First-principles data

a Si dangling bond (backed by three C) with added SH near the interface of SiO2 on the polar faces of 4H-SiC (model 3), 0.7 Å into the 4H-SiC from interface 1, the Si face, (0001), of 4H-SiC against SiO2
functional: HISS
remark: one site in one model; the site was built around H, so may be tight; a lower structure may be missing; its depth differs with its charge; not checked against measurements
passivation reaction energy (negative if exothermic) exchanging atoms with orthorhombic S8 and H2 molecules (Fermi level at mid-gap of 4H-SiC): -2.17 eV
passivation reaction energy (negative if exothermic) from H2S, releasing 1/2 H2 (Fermi level at mid-gap of 4H-SiC): -1.67 eV

cubic In2O3, Hf–O defect pair (Hf_In–O_i), charge 0, spin 1/2, on the In site with 6 O at a mean 2.19 Å, about C1 symmetry, nucleus: In with 6 O at 2.10 to 2.23 Å, 2.1 Å from the atom with the most spin
functional: PBEsol on HSE06 geometries
remark: this charge is never the stable one
quadrupole coupling eQVzz/h of ¹¹⁵In: 182 MHz
net spin on the atom (in its Voronoi cell): -0.003 electrons

amorphous La2Si2O7, reaction Si-O + H2S → Si-SH + H-O of one molecule with one Si-O bond, at one typical bond
functional: r2SCAN on r2SCAN+rVV10 geometries
remark: barely checked against measurements; a learned potential made the glass; probably about 0.2 eV too low, to judge by coupled cluster on molecules; the search is unsure in glasses with a metal; many such bonds gave no path; a higher saddle may lie on the way; includes the molecule's move from another atom, where it may react more easily
activation barrier (from the molecule's lowest state beside the bond): 1.04 eV

fluorinated monoclinic HfO2(-111), with 18.3 F per nm², then modified (O replaced by 2 F: 2.3 per nm²), recoil ejection of HfF from the surface, HfF launched outward along the surface normal with 11.92 eV, all its atoms at one velocity, 4 Hf-F and 1 Hf-O surface bonds, Hf 2.01 Å below the highest atom, 1.31 nm² cell at 0 K, single run, the outgoing fragment being the kicked atoms with any ligands still hanging on, minus any that broke away
functional: r2SCAN molecular dynamics
kinetic energy of the departing fragment along the normal (at 15.87 fs): 9.78 eV
kinetic energy of the departing fragment along the normal (at 35.54 fs): 5.75 eV
kinetic energy of the departing fragment along the normal (at 59.54 fs): 2.74 eV
kinetic energy of the departing fragment along the normal (at 92.54 fs): 1.73 eV
kinetic energy of the departing fragment along the normal (at 131.54 fs): 1.74 eV
kinetic energy of the departing fragment along the normal (at 170.54 fs): 1.56 eV

alpha-Al2O3 (R-3c), Ge on Al's site next to Zn on Al's site, charge +1, spin 1/2, about C1 symmetry, nucleus: O with 3 Al at 1.86 to 1.96 Å and 1 Zn at 2.08 Å, with the most spin
functional: HSE06
net p spin on the atom (in its PAW sphere): 0.184 electrons

NbAl3 (I4/mmm), Bi on Al's site, the lowest of the inequivalent sites, rich limits set by the pure elements or spontaneous vacancies, ignoring other compounds
functional: optB86b-vdW on r2SCAN geometries
remark: not checked against measurements
solution energy (Nb-rich, Bi from bulk Bi): 1.75 eV
solution energy (Al-rich, Bi from bulk Bi): 2.31 eV

reaction Al(N(CH3)2)3* → Al(N(CH3)2)2* + N(CH3)2* on Al/Ni-terminated NiAl(110) precovered with 3.0 (EtCp) per nm², surface cell area 1.64 nm²
functional: r2SCAN+rVV10//rev-vdW-DF2
remark: the same calculation in rev-vdW-DF2 missed its lab check on clean surfaces' barriers; the layer rearranges into a higher form than its reference, and a lower one may exist
energy of the transition state relative to the gas-phase reactant: 1.01 eV

bare AlN(10-10), etch step SOCl2(g) → Cl (on 1 Al) + SOCl (on 1 Al and 1 N), with the surface's Al-N formed, and Al-N parted (SOCl2 breaking its S-Cl bond), 0.93 nm² cell
functional: HSE06-D3(BJ)//r2SCAN+rVV10
remark: a lower product lies off this path; crowded by its periodic images
calculated gap of the thin slab with its surface states (with the products adsorbed): 3.88 eV

Mo in place of one Ti atom 4.2 Å below the Si-terminated C49-TiSi2(021) surface, axes a < c < b
functional: BEEF-vdW on rescaled rev-vdW-DF2 geometries
remark: the same calculation in rev-vdW-DF2 missed its lab check on pure metals; the real surface would probably be partly covered by its own adatoms
substitution energy (Mo taken from solid Mo, Ti returned to solid Ti): 0.86 eV
segregation energy (from the like site 4.5 Å deep, negative if this site is favored): -0.09 eV

loss of one Cl atom from adsorbed MoCl5 to the Mo(321) surface, leaving MoCl4* and Cl*, at a silicon precoverage of 5.4 atoms per nm², surface cell area 1.11 nm²
functional: harmonic transition-state theory on RPBE//rev-vdW-DF2
remark: may be too fast, as any rise to the separated fragments isn't counted
log10 of the reaction probability per collision from the gas (300 °C): 0.0

MgO (Fm-3m, No. 225), S–vacancy defect pair (S_O–V_O), at the global minimum of its migration energy profile
functional: GGA-PBEsol
remark: a rival form or path lies close; not checked against measurements
relaxation volume (charge 0): 18.9 Å³

Si vacancy near the interface of nitrided SiO2 on Si0.75Ge0.25(110) strained to Si, d_int = 8.5 Å in Si0.75Ge0.25 (interface #1), 1NN shell: 3 Ge, 1 Si
functional: HSE06
remark: one site in one model; one charge is only metastable; this method missed its lab check
transition level above valence band of amorphous SiO2 (+1/0): 3.64 eV
transition level below conduction band of amorphous SiO2 (+1/0): 3.83 eV
transition level above valence band of Si0.75Ge0.25 (-2/-3): 1.14 eV
transition level below conduction band of Si0.75Ge0.25 (-2/-3): -0.24 eV
transition level above valence band of amorphous SiO2 (-2/-3): 4.90 eV
transition level below conduction band of amorphous SiO2 (-2/-3): 2.57 eV

ZrSi2 (Cmcm), F trapped at a vacancy of Zr
functional: r²SCAN
remark: not checked against measurements
log10 of the vacancies per host atom needed to trap half of the F (100 °C): -17.6
log10 of the vacancies per host atom needed to trap half of the F (400 °C): -10.1
log10 of the vacancies per host atom needed to trap half of the F (800 °C): -6.6

clean Co(0001) surface, band of the Co-C stretch of CH bonded to two C and Co (mixed with the motion of the slab's own bonds; one mode per cell) at the reacting site after the step aniline → NHPh* + H* (aniline dissociates at a bond to H), cell area 0.8 nm²
functional: GGA-PBEsol
remark: such values missed their lab check in r2SCAN+rVV10; the product may have lower forms
harmonic wavenumber: 324 cm-1

glassy Y2O3, reaction Y-O + H2 → Y-H + H-O of one molecule with one Y-O bond, one bond chosen for a low-lying TS, d(Y–O) = 2.29 Å, ∠Y–O–Y = 104° and 151° from this bond, 6 O on the attacked Y, 3 Y on the leaving O
functional: r2SCAN+rVV10
remark: this method missed its lab check on reaction energies; a learned potential made the glass; other bonds change too; the search is unsure in glasses with a metal; the attacked bond doesn't fully break
free energy of reaction (each gas at 1 bar, 25 °C): 0.47 eV
free energy of reaction (each gas at 1 bar, 400 °C): 0.97 eV
free energy of reaction (each gas at 1 bar, 900 °C): 1.64 eV

amorphous In-Ga-Zn-O (In:Ga:Zn = 4:1:1), O atom (bonded to 2 In and 1 Zn at 1.96 to 2.05 Å), quenched structure 5, no defects
functional: HSE06 on r2SCAN geometries
remark: such values missed their lab check; a learned potential made the glass
quadrupole coupling C_Q of ¹⁷O: 4.92 MHz

otherwise H-covered Si(001)-2×1, band of the Si-Cl stretch of Cl bonded to Si (one mode per cell) at the reacting site before the step Cl* + H* → HCl(g) (with one atom from each of two neighbouring top atoms that aren't dimerised (SiH-Cl and SiH-H); each site atom also has an outer H), 2.4 nm² cell
functional: r2SCAN+rVV10
harmonic wavenumber: 533 cm-1
harmonic wavenumber with D in place of H: 525 cm-1

IrSi (Pnma, No. 62), vacancy-assisted In migration, Si sublattice, paired with V_Si, lattice parameters b < a < c
functional: PBEsol on r2SCAN geometries
remark: not checked against measurements; an upper bound; activation energies built on it missed their lab check
migration barrier (along [010]): 1.53 eV
upper bound on the migration barrier (within the (001) plane): 2.61 eV
upper bound on the migration barrier (in all three dimensions): 2.66 eV
top of the highest hop in which the guest moves (above the lowest guest-vacancy pair): 0.62 eV

isolated Ru adatom on two pseudomorphic Mo layers grown on Ru(0001)
functional: transition-state theory on RPBE
remark: not checked against measurements; the search for paths was incomplete; a lower route may have been missed; the adatom is partly embedded, or the surface buckles under it; the added element's arrangement is assumed; the prefactor is assumed, and may be tenfold off
rate per path of hopping in the second easiest direction (25 °C): 1.7e+06 s⁻¹
rate per path of hopping in the second easiest direction (100 °C): 4.5e+07 s⁻¹
rate per path of hopping in the second easiest direction (250 °C): 2e+09 s⁻¹
rate per path of hopping in the second easiest direction (400 °C): 1.7e+10 s⁻¹

wet-etch scission of the Si-O linkage of the low-k or silane-monolayer model cluster Si(C(CH3)3)(OH)2-OSiH3 by HF in the presence of H3O⁺, with 3 extra water molecules treated explicitly, 1 mol L⁻¹ preassembled etchant, via an associative pathway
functional: r2SCAN-D4/SMD//B3LYP-D4
remark: this method missed its lab check; the change with temperature is unreliable
log10 of the Eyring rate per bond in s⁻¹ (80 °C, 1 mol/L of preassociated etchant): 0.1

reaction Ir(C2H4)2(acac)* + O* → Ir(C2H4)2* + CH3C(O)2CHC(CH3)O* on Ir(100), acac: acetylacetonate
functional: harmonic transition-state theory on rev-vdW-DF2
remark: this method missed its lab check on barriers; the path may rise further; only an estimate, as no saddle converged
log10 of the forward rate constant in s⁻¹ (200 °C, per site at unit coverages): 3.2
log10 of the forward rate constant in s⁻¹ (300 °C, per site at unit coverages): 5.0
log10 of the forward rate constant in s⁻¹ (400 °C, per site at unit coverages): 6.2

Ti (P63/mmc, No. 194), interstitial Ni (Ni_i) diffusion
functional: PBEsol on r2SCAN geometries
remark: not checked against measurements
solution energy at the highest saddle (against bulk Ni): 1.23 eV

polar orthorhombic (Pca21) ZrO2 with Nd on 6.25% of the cation sites and compensating vacancies on 1.56% of the O sites, clamped to the polar phase's (111) plane at 0% biaxial strain, in its own lowest orientation, one quasi-random Zr30Nd2O63 cell
functional: HSE06 on r2SCAN+rVV10 geometries
remark: not checked against measurements
energy relative to the polar Pca21 film: 0.0 meV per formula unit

the aqueous cleavage of the Ge-Ge bond of Ge(GeH3)3-GeH3 (a cluster model of germanium) by water (helped by H3PO4), 3 further explicit waters, etchant at 1 mol/L, direct path with no adduct
functional: ωB97M-V/SMD//B3LYP-D4
remark: this method missed its lab check; the change with temperature is unreliable; ωB97M-V's barriers for Ge and SiGe are far above those from measured etch rates
Gibbs energy barrier at 80 °C (largest rise from the reactants or any minimum reached first): 187.0 kJ/mol
log10 of the Eyring rate per bond in s⁻¹ (80 °C, 1 mol/L of etchant): -14.8
Gibbs energy barrier at 160 °C (largest rise from the reactants or any minimum reached first): 201.9 kJ/mol
log10 of the Eyring rate per bond in s⁻¹ (160 °C, 1 mol/L of etchant): -11.4

β-Ga2O3 (C2/m, No. 12), Sn–O defect pair (Sn_Ga–O_i), charge 0, spin 1/2, on the Ga site with 6 O at a mean 2.00 Å, about C1 symmetry, nucleus: Ga with 6 O at 1.86 to 2.20 Å, 3.37 Å from the atom with the most spin
functional: HSE06
remark: this charge is never the stable one
quadrupole coupling eQVzz/h of ⁶⁹Ga: -24.9 MHz
field-gradient asymmetry η: 0.44
net spin on the atom (in its Voronoi cell): -0.002 electrons
net s spin on the atom (in its PAW sphere): -0.002 electrons
net p spin on the atom (in its PAW sphere): -0.001 electrons
net d spin on the atom (in its PAW sphere): 0.001 electrons

amorphous In-Ga-Zn-O (In:Ga:Zn = 5:1:6), In atom (bonded to 5 O; 3.55 Å from the defect) at interstitial H (charge -1; as H on metal; nearest metals In at 1.8 Å, In at 1.9 Å, In at 2.8 Å, Ga at 3.1 Å and In at 3.5 Å)
functional: LAK on r2SCAN geometries
remark: such values missed their lab check, which had only other elements; a learned potential made the glass; usually not the lowest form at this charge; includes a lasting rearrangement of the glass; the sign means little, as η is near 1
quadrupole coupling C_Q of ¹¹⁵In: -191 MHz

interstitial Sr in amorphous La2O3, Fermi energy at midgap
functional: HSE06 on r2SCAN geometries
remark: not checked against measurements; a learned potential made the glass; this method may prefer other sites
most stable charge state: 2 e

(111) facet of BaF2, reaction Ba(CO)* + CO(g) → Ba(CO)2* at a top Ba atom (originally bonded to 7 F), 1.48 nm² surface cell
functional: r2SCAN+rVV10
remark: not checked against measurements; a state may be metastable
reaction energy of the ligand's uptake: -0.18 eV

RuH2(PF3)4* → RuH(PF3)4* + H* on the Al-terminated RuAl(100) surface with 2.5 CH3/nm² preadsorbed, surface cell area 1.61 nm²
functional: RPBE//rev-vdW-DF2
remark: an adsorbed state may be short-lived; only an estimate, as no saddle converged; the reactant is unbound in this method, so this means little
activation barrier from the adsorbed reactant: 0.57 eV

cubic GaAs, Mn on the Ga site (Mn_Ga), charge 0, spin 2, about C3v symmetry, nucleus: As with 4 Ga at 2.45 to 2.46 Å, 6.2 Å from the atom with the most spin, mean of 3 alike
functional: HSE06
remark: the isotropic part lacks core polarization; in a test radical the isotropic part was over 25% off the all-electron value
isotropic ⁷⁵As hyperfine coupling a: 3.21 MHz
axial ⁷⁵As hyperfine coupling b (A∥ = a + 2b): -2.59 MHz

aqueous cleavage of the Si-H bond of Si-H on the dimer of a nine-atom cage cut from Si(100) and capped with H (a cluster model of silicon) by NH2O⁻, 3 extra explicit H2O, [etchant] = 1 M, associative alternative to the lowest pathway found
functional: ωB97M-V/C-PCM//B3LYP-D4
remark: this method missed its lab check
Gibbs energy barrier at 25 °C (largest rise from the reactants or any minimum reached first): 70.0 kJ/mol

α-cristobalite SiO2(101) with 4.9 Q³ silanols/nm², C atom (in C3H9O4Si; bonded to 3 H and O; one of 2 alike) of the adsorbed product of the step O-SiMe2(OMe)* + O3 → O-SiMe(OMe)(OOOMe)* (earlier: SiMe2(OMe)2 binds at O-H and loses OMe as MeOH), surface concentration Γ = 0.61 nm⁻²
functional: PBEsol ΔSCF on r2SCAN+rVV10 geometries
remark: not checked against measurements; the product may have lower forms
core-level C 1s binding-energy shift (relative to C bonded to 3 H and O in gaseous SiMe2(OMe)2): 0.00 eV